First-principles data

formula & symmetry & method & result \\
\hline
hexagonal HfTaN2(20-21) & P63/mmc & r²SCAN & surface formation energy 1.9 J m⁻² \\
orthorhombic Sr2Bi2O5 & Pnma & G0W0@r2SCAN, before the exciton & computed G₀W₀ quasiparticle gap (excitonic effects neglected) 3.98 eV \\